Computed values

At the transition-state theory on r²SCAN+rVV10 level, the reaction [C4H9S]* + Mo(PhEt)2 → [C4H9S]Mo(PhEt)* + PhEt (Mo(PhEt)2 = bis(ethylbenzene)molybdenum) at a full inhibitor layer of butanethiol (bound by BuSH → C4H9S* + ½ H2; 5.6 per nm²), less one molecule per cell, on pristine (100) surface of TiN (1.78 nm² cell, gas at 10 Pa) (remark: not checked against measurements; a structure isn't fully relaxed; from a constrained structure, not a true saddle; the reference layer relaxed to a lower form; with estimated vibrations) shows a base-10 logarithm of the reactive sticking coefficient, 250 °C of -31.8.

According to transition-state theory on rev-vdW-DF2//r²SCAN+rVV10, the reaction OctSH → C8H17S* + H* (by S-H scission; OctSH = 1-octanethiol) on bare (110) face of molybdenum (1.54 nm² cell, gas at 10 Pa) (remark: this method missed its lab check on sticking probabilities; an upper limit; no saddle was found) has a base-10 logarithm of the reactive sticking coefficient, 250 °C of 0.0.